BaFe4O7 (P63/m), +0.75% uniaxial deformation along [1-100]; HSE06 (remark: not the ground state); calculated bandgap: 2.5 eV
In2B2PAs3 (Cm), +0.75% biaxial strain in the (010) plane; optB88-vdW; calculated bandgap: 0.0 eV
La2MnIr3As4 (P-4m2); SOGGA; calculated bandgap: 0.0 eV
Fe3Co3Cu4 (P3m1); HSE06; calculated bandgap: 0.0 eV
Cr2NbTe6 (P-31m); HSE06 (remark: not the ground state); calculated bandgap: 0.0 eV
NbMoSiC3 (P3m1); HSE06; calculated bandgap: 0.0 eV
Au4Si (I4/m); HSE06; calculated bandgap: 0.0 eV
In6S4Se2Te3 (Cm); rev-vdW-DF2; calculated bandgap: 0.0 eV
Mg4ZnGa (P4/mmm); r2SCAN+D4; calculated bandgap: 0.0 eV
PbSn2ZnTe4 (P4mm), at 6 GPa; optB88-vdW; calculated bandgap: 0.0 eV
Cd4STe3 (R3m); HSE06; calculated bandgap: 1.1 eV
CuZnS2O8 (C2/m), +2.25% biaxial strain in the (001) plane, other dimensions held; HISS; calculated bandgap: 4.3 eV
PtSi2O4 (P21/c), -3% uniaxial deformation along [100]; rev-vdW-DF2; calculated bandgap: 0.8 eV
LiAg3 (Pm-3m); HSE06; calculated bandgap: 0.0 eV
CrAl (Fd-3m); HISS; calculated bandgap: 0.0 eV
NbVMo4 (P21/m), +2.4% biaxial strain in the (001) plane; HSE06; calculated bandgap: 0.0 eV
Ba2ZrNbO6 (P4/mmm); PBEsol+DMFT; calculated bandgap: 0.0 eV
L12 PdCu3, [111] axis strained by -3%, remaining dimensions unchanged; MS2; calculated bandgap: 0.0 eV; vs experiment: unstrained PdCu3 (Fm-3m): band gap 0 eV (a metal, no gap)
Bi2Al2Te3S3 (Pm); vdW-DF3-opt1; calculated bandgap: 0.5 eV
Na2CuF4 (P21/c), +2.4% (010) biaxial strain; vdW-DF; calculated bandgap: 0.7 eV
SbTaO4 (Cmc21); B3LYP; calculated bandgap: 4.2 eV; vs experiment: SbTaO4 (phase not stated): band gap 3.7 eV (powder)
MgFeSn (P4/nmm), 90° spiral spin structure; BLYP; calculated bandgap: 0.0 eV
AsSb3S3Te3 (Pm); rev-vdW-DF2 (remark: doubtful: the gap is so narrow that the bands may be crossed or inverted); calculated bandgap: 0.1 eV
Pb3Ge2Sn (I-4m2), -0.75% (001) biaxial strain; HSE06; calculated bandgap: 0.0 eV